Computed values

## cubic boron phosphide, W atom occupying a B lattice site, charge -1, no free-carrier scattering, 1e20 defects/cm³
PBEsol (partly with r²SCAN force constants) + T-matrix and Boltzmann transport results
remark: the same calculation in r2SCAN missed its lab check on dopants that give free carriers; from a small supercell, whose images affect the defect strongly
average phonon-defect scattering rate at 1.5 THz due to the mass difference only: 1.7 ns⁻¹
average phonon-defect scattering rate at 2 THz due to the mass difference only: 7.9 ns⁻¹
average phonon-defect scattering rate at 3 THz due to the mass difference only: 220 ns⁻¹
average phonon-defect scattering rate at 4 THz due to the mass difference only: 470 ns⁻¹
average phonon-defect scattering rate at 6 THz due to the mass difference only: 66 ns⁻¹
average phonon-defect scattering rate at 8 THz due to the mass difference only: 66 ns⁻¹